Computed values

| Formula | Space group | Case | Functional | Remark | Result | experiment |
|---|---|---|---|---|---|---|
| TiS₂ (titanium disulfide) | P-3m1, No. 164 | - | PBE+D3(BJ) | - | density of states within about 0.2 eV of the Fermi energy 0.181 states/eV per atom; Fermi-surface average of vF 3.363 10⁵ m/s | - |
| Li3N | P6/mmm | under +1% of biaxial strain in the (0001) plane | HSE06 | - | theoretical maximum gap around the Fermi energy 2.002 eV; theoretical gap between the highest occupied and lowest unoccupied levels 2.002 eV | unstrained Li3N (P6/mmm): band gap 2.2 eV (300 K) |
| pyrite iron(II) disulfide | - | (001)-oriented surface, 10.6 Å thick film | LDA | doubtful | electron affinity (EA) 4.66 eV | - |
| ordered Ba₀.₅Sr₀.₅Cd₂P₂ | P-1, No. 2 | - | r²SCAN | - | a-axis length 4.393 Å; b-axis length 7.604 Å; c 8.652 Å | - |
| MgZn₅O₆ | P31m, No. 157 | (10-10)-oriented surface, 9.9 Å thick film | PBE+D3(BJ) | - | electron affinity (EA) 4.79 eV | - |
| Y₂CdS₄ | I4₁/amd, No. 141 | - | r²SCAN | - | a-axis length 7.955 Å; c 11.25 Å | - |
| ordered Al₀.₇₅Ga₀.₂₅P₀.₈₇₅Sb₀.₁₂₅ | Cm, No. 8 | - | PBE | - | ΔHf -0.48 eV per atom | - |
| BaLi₂GeSe₄ | I-42m, No. 121 | - | r2SCAN+D3(BJ)-ATM | - | cell volume per atom 25.4 Å^3/atom | - |
| ordered Sb₂Se₁.₅S₁.₅ | P2/m, No. 10 | 2D form, 2L | PBEsol+D3(BJ) | - | electron affinity (EA) 5.11 eV | - |
| Cd₂ZnTe₃ | P3m1, No. 156 | (11-20)-oriented surface, 4.6 Å thick film | HSE06@PBE | - | E_vac − E_VBM 5.90 eV | - |
| cubic barium stannate | Pm-3m, No. 221 | Au_Ba, Au doping level: 25% | HSE06@PBE | - | theoretical maximum gap around the Fermi energy 1.465 eV; theoretical gap between the highest occupied and lowest unoccupied levels 1.465 eV; net μ_spin per cell 1 μ_B; largest single-site spin moment (m_max) 0.448 μ_B | undoped BaSnO3 (perovskite, Pm-3m): band gap 3.0 eV (approximate) |
| stishovite (silica) | - | (001)-oriented surface, 6.7 Å thick film | RPBE | - | E_vac − E_VBM 6.68 eV | SiO2 (amorphous): ionisation energy 9.4 eV |